Task: estimate the transition-state theory on ωB97M-V//PBE0-D3(BJ) result for the gas-phase reaction Al(NEtMe)3 → AlH(NEtMe)2 + MeN=CHMe (remark: not checked against measurements).
Answer: decadic logarithm of k∞ in s⁻¹ at a temperature of 200 °C -4.4, decadic logarithm of k∞ in s⁻¹ at a temperature of 300 °C -1.3 and decadic logarithm of k∞ in s⁻¹ at a temperature of 400 °C 0.8

Task: estimate the transition-state theory on r²SCAN-D4//PBE0-D3(BJ) result for the gas-phase reaction Sn(iPr)(NMe2)3 → SnH(NMe2)3 + propene (remark: not checked against measurements).
Answer: decadic logarithm of k∞ in s⁻¹ at a temperature of 200 °C -17.5, decadic logarithm of k∞ in s⁻¹ at a temperature of 300 °C -12.1 and decadic logarithm of k∞ in s⁻¹ at a temperature of 400 °C -8.2

Task: estimate the transition-state theory on ωB97M-V//PBE0-D3(BJ) result for the gas-phase reaction Mg(vinyl)2 → MgH(vinyl) + C2H2 (remark: not checked against measurements).
Answer: decadic logarithm of k∞ in s⁻¹ at a temperature of 200 °C -8.5, decadic logarithm of k∞ in s⁻¹ at a temperature of 300 °C -4.7 and decadic logarithm of k∞ in s⁻¹ at a temperature of 400 °C -2.1

Task: estimate the transition-state theory on ωB97M(2)//PBE0-D3(BJ) result for the gas-phase reaction ZnMe(NHiPr) → ZnMe(NH2) + propene (remark: not checked against measurements).
Answer: decadic logarithm of k∞ in s⁻¹ at a temperature of 200 °C -17.3, decadic logarithm of k∞ in s⁻¹ at a temperature of 300 °C -12.0 and decadic logarithm of k∞ in s⁻¹ at a temperature of 400 °C -8.3

Q: What does transition-state theory on PBE0-D3(BJ) give for the gas-phase reaction AsH2(NMe2) → AsH + HNMe2 (remark: not checked against measurements; the products need a change of spin)?
A: The decadic logarithm of k∞ in s⁻¹ at a temperature of 200 °C is -5.6, the decadic logarithm of k∞ in s⁻¹ at a temperature of 300 °C is -2.3 and the decadic logarithm of k∞ in s⁻¹ at a temperature of 400 °C is 0.0.

Task: estimate the transition-state theory on ωB97M-V//PBE0-D3(BJ) result for the gas-phase reaction Sn(nPr)Cl3 → SnHCl3 + propene (remark: not checked against measurements).
Answer: decadic logarithm of k∞ in s⁻¹ at a temperature of 200 °C -19.1, decadic logarithm of k∞ in s⁻¹ at a temperature of 300 °C -13.4 and decadic logarithm of k∞ in s⁻¹ at a temperature of 400 °C -9.4

Q: What does transition-state theory on CCSD(T)//PBE0-D3(BJ) give for the gas-phase reaction In(OiPr)3 → In(OH)(OiPr)2 + propene (remark: not checked against measurements)?
A: The decadic logarithm of k∞ in s⁻¹ at a temperature of 200 °C is -13.7, the decadic logarithm of k∞ in s⁻¹ at a temperature of 300 °C is -8.7 and the decadic logarithm of k∞ in s⁻¹ at a temperature of 400 °C is -5.2.

Task: estimate the transition-state theory on ωB97M(2)//PBE0-D3(BJ) result for the gas-phase reaction GeEt4 → GeHEt3 + C2H4 (remark: not checked against measurements).
Answer: decadic logarithm of k∞ in s⁻¹ at a temperature of 200 °C -28.4, decadic logarithm of k∞ in s⁻¹ at a temperature of 300 °C -20.9 and decadic logarithm of k∞ in s⁻¹ at a temperature of 400 °C -15.6